Computed values

a CuInP2S6-type monolayer of CuGaP2Se6 at the transition state of uniform polarization reversal (the polar form is taken with its dipole pointing up, doped by two symmetric gates, carriers at 300 K, atoms held fixed) was studied in LDA (remark: not checked against measurements), where its electronic free energy relative to its polar form with 10×10¹³ holes per cm² equals -60.59 meV per 10-atom cell, its electronic free energy relative to its polar form with 3×10¹³ holes per cm² equals -4.15 meV per 10-atom cell, its electronic free energy relative to its polar form with 1×10¹³ holes per cm² equals 13.57 meV per 10-atom cell, its electronic free energy relative to its polar form with no carriers equals 22.49 meV per 10-atom cell, its electronic free energy relative to its polar form with 1×10¹³ electrons per cm² equals 23.91 meV per 10-atom cell and its electronic free energy relative to its polar form with 3×10¹³ electrons per cm² equals 22.76 meV per 10-atom cell.